First-principles data

HSE06 on r2SCAN geometries gives an ordered alloy with Ge on 1 of 2 Si sites in Si (Fd-3m) (neutral SiGe cell of symmetry F-43m, in shear on (111) along [11-2], other stresses relaxed) (remark: on a coarse k-mesh that may miss the band edges) a bandgap between the highest occupied and lowest unoccupied states at the maximum of the r2SCAN stress–strain curve (zero if the guest species contributes free carriers) of 0.00 eV.